Simulation summary

According to DFT (PBEsol), MnCo5Tl6 (Cmmm) has a density of states N(E) averaged over approximately EF ± 0.4 eV of 0.986 states/eV per atom, an electron spin polarization in an energy window around EF of -40.48 % and a maximum site-projected spin moment of 3.565 μB.